First-principles data

r2SCAN+rVV10 gives the (132) surface of Al5As3Se3 (Pmm2) a surface energy of 0.85 J/m².